{"compound": "Pt2MnSi", "space_group": "Cmcm", "system": "neutral Mn vacancy, Mn-rich", "method": "r2SCAN", "E_form [eV]": 1.9}
{"compound": "LuTaRu2", "space_group": "Fm-3m", "system": "neutral Ta vacancy, Ta-rich", "method": "r2SCAN", "E_form [eV]": 3.1}
{"compound": "ordered Sn0.5Ge0.5O2", "space_group": "P2_1/c", "system": "neutral oxygen monovacancy (VO), O-rich", "method": "r2SCAN", "E_form [eV]": 4.4}
{"compound": "LaPd2Ga", "space_group": "Pnma", "system": "neutral Ga vacancy, Ga-rich", "method": "r2SCAN", "E_form [eV]": 2.0}
{"compound": "LuScO3", "space_group": "P63cm", "system": "neutral O vacancy, O-rich", "method": "r2SCAN", "E_form [eV]": 6.7}
{"compound": "Ga4SnSb2Te", "space_group": "I-42m", "system": "neutral tellurium monovacancy (VTe), Te-rich", "method": "r²SCAN+rVV10", "E_form [eV]": 3.5}
{"compound": "SnMoO4", "space_group": "Cmmm", "system": "neutral oxygen monovacancy (VO), O-rich", "method": "r2SCAN", "E_form [eV]": 4.4}
{"compound": "Ca3BN3", "space_group": "P4/mmm", "system": "neutral nitrogen monovacancy (VN), N-rich", "method": "r2SCAN", "E_form [eV]": 3.0}
{"compound": "La2CoPtO6", "space_group": "P2_1/c", "system": "neutral oxygen monovacancy (VO), O-rich", "method": "r²SCAN+U", "E_form [eV]": 3.2}
{"compound": "PbAu3O6", "space_group": "C2/m", "system": "neutral O vacancy, O-rich", "method": "r2SCAN", "E_form [eV]": 1.6}
{"compound": "Ca2HfO4", "space_group": "Pbam", "system": "neutral calcium monovacancy (VCa), Ca-rich", "method": "r2SCAN", "E_form [eV]": 9.4}
{"compound": "Ag2ZnSiTeS3", "space_group": "Cm", "system": "neutral zinc monovacancy (VZn), Zn-rich", "method": "r²SCAN+rVV10", "E_form [eV]": 2.0}